DFT results

Calculations on NaZn2GaTe4 (I-42m) (temperature: 300) with PBEsol yield a lattice thermal conductivity in its best direction at 300 K by the Boltzmann equation in PBEsol of 1.30 W/(m K), a mean lattice thermal conductivity with one isotope of each element at 300 K by the Boltzmann equation in PBEsol of 1.19 W/(m K), a share of the heat-carrying phonons' scattering that is by four-phonon collisions at 300 K by the Boltzmann equation in PBEsol of 23.0 %, a free path beyond which half of the heat is carried at 300 K by the Boltzmann equation in PBEsol of 8.3 nm, a lattice thermal conductivity along a at 300 K by the Boltzmann equation in PBEsol of 1.30 W/(m K) and a lattice thermal conductivity along b at 300 K by the Boltzmann equation in PBEsol of 1.30 W/(m K).